Task: estimate the HSE06 on r2SCAN geometries result for MgZnO2 in space group Pmc2₁ doped to 2.6×10²¹ cm⁻³ with Nb on the Zn sublattice (12.5% of sites) (ordered alloy, neutral dopants (periodic supercell), pristine r2SCAN lattice, site symmetry C_s, spin-orbit coupling excluded) (remark: not checked against measurements; the host is distorted throughout the cell; another form is close in energy, and other methods may prefer it).
Answer: calculated band center of the majority-spin Nb d states within the gap relative to E_VBM 3.31 eV, calculated bottom of the Nb d level in the majority-spin channel within the bandgap, relative to the valence band maximum 3.29 eV, calculated top of the majority-spin Nb d level in the gap above the valence band edge 3.33 eV, occupancy of the majority-spin Nb d-like gap state 100 % and percentage of the majority-spin Nb d level in the gap residing on Nb 79 %